| Compound | Space group | System | Theory | Remark | Energy of formation [eV] |
|---|---|---|---|---|---|
| KCdN3O6 | R3, rhombohedral | neutral N vacancy, 33-atom cell, from the pure elements | DFT-PBEsol | - | 1.58 |
| Ba2CaPt7Al2 | R-3m, rhombohedral | neutral Pt-on-Al antisite defect, 48-atom cell, from the pure elements | DFT-HSE06 | doubtful: it includes the strain energy of another functional's geometry | 2.16 |
| NbMo2Se6 | - | neutral Se vacancy (next to 1 Mo and 2 Nb) in a sheet, 27-atom cell, from the pure elements | PET-OMat-S (machine-learned potential) | - | 2.76 |
| Sr2MgAu4Si3 | P-4m2, tetragonal | neutral interstitial Au, 40-atom cell, from the pure elements | DFT-r2SCAN | doubtful: it includes the strain energy of another functional's geometry | 1.84 |